We ran r2SCAN+rVV10 on monoclinic C5H11NO2S (P2_1) and found that its N 2p orbital occupancy per atom is 3.9, its VBM-referenced center of mass of the occupied N 2p partial DOS is -7.57 eV, its S 3p orbital occupancy per atom is 4.0 and its VBM-referenced center of mass of the occupied S 3p partial DOS is -2.18 eV.